Computed values

monoclinic Pd1 Ru1 Si2 (P2_1) / GGA-PBE / calculated band gap Eg 0.0 eV
orthorhombic Ta1 V2 W3 (Cmmm), +1.5% uniaxial strain along [100], other dimensions held / PET-OMat-S (machine-learned potential) / energy relative to the unstrained structure 3.780 meV atom⁻¹ / axial stress under uniaxial loading (tensile positive) 5.115 GPa